Computed values

crystal & space group & system & theory & remark & result \\
\hline
monoclinic In$_2$B$_3$P$_4$Sb & Cm, #8 & - & PET-MAD-S 1.6 (machine-learned potential) & - & formation energy per atom 0.0 eV atom⁻¹ \\
monoclinic La$_2$Sc$_4$Sb$_2$S & Cm, #8 & - & r2SCAN+D3(BJ) & - & density of electronic states g(E) within roughly 0.2 eV on either side of the Fermi level 0.858 states/eV per atom \\
tetragonal Hf$_2$ZrCo$_3$ & P4/mmm, #123 & - & LDA & doubtful & Hill shear modulus 40.34 GPa; Young's modulus (Voigt–Reuss–Hill average) 112.9 GPa; elastic stiffness coefficient c$_{11}$ 238.4 GPa; elastic stiffness coefficient c$_{12}$ 163.2 GPa; elastic stiffness coefficient c$_{13}$ 161.3 GPa; elastic stiffness coefficient c$_{33}$ 229.6 GPa \\
NbPt3 & Pmmn & +0.5% biaxial strain in the (001) plane & MS-PBEl & - & density of electronic states g(E) within roughly 0.2 eV on either side of the Fermi level 0.604 states/eV per atom \\
V6AlSn & Pm-3 & - & LDA (VWN) & - & density of electronic states g(E) within roughly 0.2 eV on either side of the Fermi level 1.739 states/eV per atom; largest atomic spin magnetic moment 0.000 μ_B \\
orthorhombic Ta$_3$Mo$_5$ & Imm2, #44 & under 2 GPa pressure & HSE06 & - & calculated bandgap 0.0 eV \\
rhombohedral ScIn$_2$Al$_2$N$_5$ & R3m, #160 & ordered, space group R3m, 10% unlike pairs & GAM & doubtful: it includes the strain energy of another functional's geometry & formation energy per atom -0.2 eV atom⁻¹ \\
tetragonal Y$_2$Hg$_2$In & P4/mbm, #127 & -1.5% (100) biaxial strain & PET-MAD-S 1.6 (machine-learned potential) & - & volume per atom 25 Å3/atom \\
HfMnAuRh & F-43m & - & SOGGA11 & - & density of electronic states g(E) within roughly 0.2 eV on either side of the Fermi level 0.674 states/eV per atom; average v$_F$ 5.403 10⁵ m/s; electron spin polarization in an energy window around E$_F$ -20.78 %; largest atomic spin magnetic moment 3.907 μ_B \\
rhombohedral Mg$_2$MoInO$_6$ & R3, #146 & - & MS1 & - & formation energy per atom -2.2 eV atom⁻¹ \\
orthorhombic SrCaPd$_2$Al$_6$ & Amm2, #38 & - & LDA & doubtful: it includes the strain energy of another functional's geometry & formation energy per atom -0.6 eV atom⁻¹ \\
tetragonal PdNiSn & P4/nmm, #129 & - & PBEsol & - & formation energy per atom -0.3 eV atom⁻¹ \\